Calculated properties

EAM (force field) gives the Fe-Co-Pd-Ni compound FeCoPdNi in Pmmm a bulk modulus of 155 GPa.